Calculated properties

At the GGA-PBE level, ordered Mg₀.₆₂₅Zn₀.₃₇₅O [R3m, #160] (+1% biaxial strain parallel to (0001), zero out-of-plane strain) shows a mean NN distance of 2.151 angstrom, a distance from oxygen to the closest atom in its first coordination shell of 2.121 angstrom and a distance from oxygen to the furthest atom in its first coordination sphere of 2.215 angstrom.

According to r2SCAN meta-GGA, Ag₆GaSb [Pmm2, #25] (-2.25% uniaxial deformation along [100], cell otherwise fixed) has a mean NN distance of 2.860 angstrom, a distance from silver to the closest atom in its first coordination shell of 2.829 angstrom and a distance from silver to the furthest atom in its first coordination sphere of 3.200 angstrom.